First-principles data

- W (tungsten) (space group Im-3m, #229), ordered Ni-for-W substitution (1 per 16 W sites), neutral W₁₅Ni supercell, space group Pm-3m, uniaxial tension along [100], transverse stresses relaxed: PBEsol σ_true (tension, ε = 13.8%) 23.4 GPa, σ_true (tension, ε = 15%) 22.7 GPa
- SiO2 (space group P41212), α-cristobalite structure, in tension along [100], other stresses relaxed: r²SCAN σ_true (tension, ε = 38.8%) 45.0 GPa, σ_true (tension, ε = 39.4%) 42.4 GPa, σ_true (tension, ε = 40%) 39.7 GPa, σ_true (tension, ε = 40.6%) 37.2 GPa, σ_true (tension, ε = 41.2%) 34.4 GPa, σ_true (tension, ε = 42.5%) 29.1 GPa
- TiO₂ (titanium dioxide) (space group P4₂/mnm, #136), rutile-type, tension parallel to [001] (other stress components fully relaxed): PBEsol (remark: past the first instability in r2SCAN) σ_true (tension, ε = 15%) 36.6 GPa, σ_true (tension, ε = 17.5%) 39.9 GPa, σ_true (tension, ε = 20%) 42.7 GPa, σ_true (tension, ε = 22.5%) 45.0 GPa, σ_true (tension, ε = 25%) 47.0 GPa, σ_true (tension, ε = 27.5%) 48.6 GPa
- ZrN (zirconium nitride) (space group Fm-3m, #225), [111] tensile deformation with full transverse and shear relaxation: r²SCAN σ_true (tension, ε = 15%) 47.6 GPa, σ_true (tension, ε = 17.5%) 54.7 GPa
- NiSi (nickel monosilicide) (space group Pnma, #62), MnP-type, b < a < c, uniaxial strain perpendicular to (001), transverse lattice vectors fixed: RPBE (remark: not well converged with the k-mesh, so an early peak may not be real; past the first instability in r2SCAN) σ_true (tension, ε = 30%) 25.0 GPa, σ_true (tension, ε = 31.8%) 25.4 GPa, σ_true (tension, ε = 33%) 25.4 GPa, σ_true (tension, ε = 33.8%) 24.9 GPa, σ_true (tension, ε = 34.5%) 23.4 GPa, σ_true (tension, ε = 36%) 10.4 GPa
- InP (indium phosphide) (space group F-43m, #216), ordered Ge-for-In substitution (1 per 8 In sites), neutral In₇GeP₈ supercell, space group F-43m, uniaxial tension along [111], all other stress components relaxed: r²SCAN σ_true (tension, ε = 15%) 11.1 GPa, σ_true (tension, ε = 17.5%) 11.6 GPa, σ_true (tension, ε = 20%) 11.3 GPa
- RuSi (space group Pm-3m), in uniaxial strain normal to (111), lateral lattice held: RPBE (remark: past the first instability in r2SCAN) σ_true (tension, ε = 9%) 20.2 GPa, σ_true (tension, ε = 12%) 23.6 GPa, σ_true (tension, ε = 15%) 26.0 GPa, σ_true (tension, ε = 18%) 27.6 GPa, σ_true (tension, ε = 21%) 28.6 GPa, σ_true (tension, ε = 24%) 29.2 GPa
- NiAl (nickel monoaluminide) (space group Pm-3m, #221), [100] tensile test under a steady hydrostatic tensile preload of 2 GPa, otherwise free to deform, stress and strain zeroed after preloading: RPBE σ_true (tension, ε = 30%) 16.3 GPa, σ_true (tension, ε = 32.5%) 18.9 GPa, σ_true (tension, ε = 35%) 21.5 GPa, σ_true (tension, ε = 37.5%) 23.9 GPa
- Mo (molybdenum) (space group Im-3m, #229), ordered Au-for-Mo substitution (1 per 16 Mo sites), neutral Mo₁₅Au supercell, space group Pm-3m, uniaxial tension along [100], transverse stresses relaxed: r²SCAN σ_true (tension, ε = 1%) 3.01 GPa, σ_true (tension, ε = 2.5%) 7.17 GPa, σ_true (tension, ε = 5%) 13.3 GPa, σ_true (tension, ε = 7.5%) 18.1 GPa, σ_true (tension, ε = 10%) 21.3 GPa, σ_true (tension, ε = 11.2%) 21.9 GPa
- Ge (germanium) (space group Fd-3m, #227), ordered Se-for-Ge substitution (1 per 16 Ge sites), neutral Ge₁₅Se supercell, space group F-43m, uniaxial tension along [111], all other stress components relaxed: RPBE σ_true (tension, ε = 1%) 0.59 GPa, σ_true (tension, ε = 2.5%) 1.71 GPa, σ_true (tension, ε = 5%) 3.41 GPa, σ_true (tension, ε = 7.5%) 4.84 GPa, σ_true (tension, ε = 10%) 6.05 GPa, σ_true (tension, ε = 12.5%) 6.96 GPa
- Rh (rhodium) (space group Fm-3m, #225), uniaxial strain ⊥ (110), zero transverse strain: PBEsol (remark: past the first instability in r2SCAN) σ_true (tension, ε = 48%) 38.9 GPa, σ_true (tension, ε = 51%) 38.7 GPa, σ_true (tension, ε = 54%) 38.4 GPa, σ_true (tension, ε = 57%) 38.0 GPa
- BAs (boron arsenide) (space group F-43m, #216), [211] tensile deformation with full transverse and shear relaxation: RPBE σ_true (tension, ε = 15%) 26.1 GPa, σ_true (tension, ε = 17.5%) 25.5 GPa
- AlAs (aluminum arsenide) (space group F-43m, #216), [111] tensile test under a steady hydrostatic tensile preload of 2 GPa, otherwise free to deform, stress and strain zeroed after preloading: PBEsol σ_true (tension, ε = 15%) 12.1 GPa, σ_true (tension, ε = 16.2%) 12.2 GPa, σ_true (tension, ε = 17.5%) 12.1 GPa, σ_true (tension, ε = 20%) 11.2 GPa
- Ru (ruthenium) (space group P6₃/mmc, #194), ordered Pt-for-Ru substitution (1 per 16 Ru sites), neutral Ru₁₅Pt supercell, space group P-6m2, uniaxial tension along [0001], all other stress components relaxed: r²SCAN σ_true (tension, ε = 1%) 5.65 GPa, σ_true (tension, ε = 2.5%) 13.6 GPa, σ_true (tension, ε = 5%) 25.4 GPa, σ_true (tension, ε = 7.5%) 34.6 GPa, σ_true (tension, ε = 8.8%) 37.6 GPa, σ_true (tension, ε = 10%) 38.6 GPa